HSE06+D3(BJ) run on AgNbTaS4 [P3m1, No. 156] finished: mean density of states in a window of roughly ±0.2 eV centred on E_F = 0.297 states/eV per atom
PBEsol run on Sr4CaO5 [I4/m], Na substituting for Ca, 1 in 4 (remark: doubtful: the moment doesn't fit the electron count, so bands are partly filled on this k-mesh) finished: net spin magnetic moment per cell = 0.731 Bohr magnetons, largest single-site spin moment (m_max) = 0.063 Bohr magnetons
PET-OMat-S (machine-learned potential) run on Mo10Ta [C2/m, No. 12] finished: volume = 16.0 Å3/atom
r2SCAN run on RuK2F2Cl4 [C2/m, No. 12], neutral Ru interstitial, 36-atom supercell, elemental reference states finished: formation enthalpy = 2.31 eV